First-principles data

PBEsol run on Ge-doped wurtzite AlN with Ge on 18.8% of cation sites and charge-compensating vacancies on 6.25% of cation sites, zero stress, one Al36Ge9N48 special quasirandom structure (SQS), single-domain (remark: not checked against measurements) finished: C11 = 328 GPa, C12 = 116 GPa, C13 = 93 GPa, C33 = 310 GPa, C44 = 97 GPa